Calculated properties

tetragonal CsO2, biaxial ε∥ = +1%, (110) plane | CHGNet 0.3.0 (machine-learned potential) | strain-induced change in total energy: 0.605 meV atom⁻¹ | ⟨σ∥⟩ (tension positive): 0.357 GPa